DFT-PBEsol predicts that a neutral O interstitial in Hf3TaNb2C6 in P-3m1 (36-atom cell) has a density of states within about 0.4 eV of the Fermi level of 0.293 states/eV per atom.
DFT-PBE gives the neutral Si vacancy (site 1 of 2) in Pd6GeSi2 in P3 (27-atom supercell) a density of states within about 0.4 eV of the Fermi level of 0.350 states/eV per atom.